| Crystal | Symmetry | System | Theory | Remark | Result |
|---|---|---|---|---|---|
| Ag2Sn | I4/mmm | (100) surface, 5.5 Å film | r2SCAN+SOC | - | work function 3.97 eV |
| Y2ScRh3 | - | thin (010)-oriented layer, approximately 14 Å thick, {110} in cubic notation, with platinum replacing the outermost rhodium | DFT-HSE06 | - | work function 3.37 eV |
| BaCrO4 | #63 | - | LDA+U | - | mean electron effective mass 1.39 m_e |
| BaRh2Zn | #160 | (11-20) surface plane, thickness t = 4.4 Å | r2SCAN+SOC | - | density of states within about 0.2 eV of the Fermi level 0.810 states/eV per atom |
| SrCaNI | #187 | S_I (next to 6 Ca), substitution level 1/8 | SevenNet-0+D3(BJ) (machine-learned potential) | - | substitution energy 0.33 eV |
| Zr3Sc3Sn2 | #69 | - | rMS-RPBEl | - | volume 22.5 Å³/atom |
| Ba2CN2Br2 | C2/m | Se substituting for Br, 1 in 8 | HISS | - | calculated widest gap near the Fermi level 3.349 eV; calculated gap between filled and empty levels 1.938 eV; net spin moment of the cell 1 μB; largest spin moment on one atom 0.802 μB |
| Sc3AlSe4Te2 | C2 | - | DFT-HSE06 | - | volume 26.3 Å³/atom |
| Co3Pd2CuSe8 | #160 | neutral Pd_i, cell size N_atoms = 28 | DFT-PBEsol | - | density of states within about 0.4 eV of the Fermi level 0.474 states/eV per atom |
| TiNi4 | #87 | (1 1 0) surface plane, thickness t = 7.9 Å | HSE12s | - | density of states within about 0.2 eV of the Fermi level 0.457 states/eV per atom |
| CaRu2As2 | #139 | - | DFT-HSE06 | doubtful: it includes the strain energy of another functional's geometry | formation energy -0.82 eV/atom |
| CaNiCN | #129 | (1 0 0) surface plane, thickness t = 10.3 Å | DFT (LDA) | - | calculated band gap 0.00 eV |